Simulation summary

At the PBEsol on HSE06 bands with spin–orbit coupling level, ZrGeC2 (P3m1) (remark: doubtful) shows a hole mobility along the c axis at 300 K of 3.788 cm²/(V s). At the PBEsol on HSE06 bands with spin–orbit coupling level, gallium nitride (P42/mnm) (remark: doubtful) shows a hole mobility along the c axis at 300 K of 47.49 cm²/(V s). Measurements on GaN (hexagonal, P63mc) find a hole mobility of 10 cm²/(V s) (300 K). At the PBEsol on HSE06 bands with spin–orbit coupling level, CuPt-type In0.5Al0.5P (at p = 2 GPa) (remark: doubtful) shows a hole mobility along the c axis at 300 K of 66.07 cm²/(V s). At the PBEsol on HSE06 bands with spin–orbit coupling level, r-boron monosulfide (R-3m) (remark: doubtful) shows a hole mobility along the c axis at 300 K of 321.6 cm²/(V s). According to PBEsol on HSE06 bands with spin–orbit coupling, B2PAs (P-4m2) (remark: doubtful) has a hole mobility along the c axis at 300 K of 2605 cm²/(V s), a μp (∥ stress, 300 K) of 2301 cm²/(V s) and an average hole mobility perpendicular to the stress at 300 K of 2453 cm²/(V s). According to PBEsol on HSE06 bands with spin–orbit coupling, 3R-molybdenum diselenide (remark: doubtful: the differences between the cells may be largely numerical noise or rounding) has a hole mobility along the c axis at 300 K of 119.1 cm²/(V s) and an out-of-plane hole mobility at 300 K (normal to the strain plane) of 119.1 cm²/(V s). At the PBEsol on HSE06 bands with spin–orbit coupling level, SrAlSnH (P3m1) (remark: doubtful) shows a hole mobility along the c axis at 300 K of 176.5 cm²/(V s). According to PBEsol on HSE06 bands with spin–orbit coupling, AlSiP (P3m1) has a hole mobility along the c axis at 300 K of 22.85 cm²/(V s), a μp (∥ stress, 300 K) of 22.85 cm²/(V s) and an average hole mobility perpendicular to the stress at 300 K of 195.5 cm²/(V s).